mBEEF run on Al₃Sc₂Ge₂, (100) slab, ~10 Å thick, indexed on the ordered crystal's axes, outermost Al replaced by Mg finished: density of states within about 0.2 eV of the Fermi level = 0.361 states/eV per atom
DFT (LDA) run on InAgAuCa (110) surface in F4̄3m, 9.8-Å-thick slab (remark: doubtful) finished: density of states within about 0.2 eV of the Fermi level = 0.518 states/eV per atom
DFT-PBEsol run on Ga₂Ir₂Ta₂Zr (101̄1) surface in R3̄m, 11.1-Å-thick slab finished: density of states within about 0.2 eV of the Fermi level = 0.767 states/eV per atom
DFT-PBEsol run on Ag₅Au₄ (110) surface in I4/mmm, 18.3-Å-thick slab finished: density of states within about 0.2 eV of the Fermi level = 0.258 states/eV per atom
DFT (r2SCAN) run on Ni₆Sc₂Si (0001) surface in P3̄m1, 15.9-Å-thick slab finished: density of states within about 0.2 eV of the Fermi level = 0.455 states/eV per atom
DFT (r2SCAN) run on Co₂NbSc (110) surface in P4/mmm, 4.3-Å-thick slab finished: density of states within about 0.2 eV of the Fermi level = 0.788 states/eV per atom, spin polarisation near the Fermi level = -4.55 %, largest spin moment on one atom = 0.716 μB
mBEEF run on Al₃RhLa₃Ge₂ in P6̄2m finished: density of states within about 0.2 eV of the Fermi level = 0.336 states/eV per atom
hybrid DFT (HSE06) run on PbYb (110) surface in P4/mmm, 7.5-Å-thick slab (remark: doubtful) finished: density of states within about 0.2 eV of the Fermi level = 0.675 states/eV per atom
DFT (r2SCAN) run on Ti5MnRh4 in P4/mmm, (110) surface, 4.2 Å film (remark: doubtful) finished: density of states within about 0.2 eV of the Fermi level = 0.898 states/eV per atom
hybrid DFT (HSE06) run on Ba4PoI4 in C2/m finished: density of states within about 0.2 eV of the Fermi level = 0.400 states/eV per atom
hybrid DFT (HSE06) run on PtNbGe (112̄0) surface in P6̄m2, 8.6-Å-thick slab finished: density of states within about 0.2 eV of the Fermi level = 0.399 states/eV per atom
hybrid DFT (HSE06) run on BiIn₅Ag₂Ni₂ (112̄0) surface in P3m1, 6.8-Å-thick slab finished: density of states within about 0.2 eV of the Fermi level = 0.335 states/eV per atom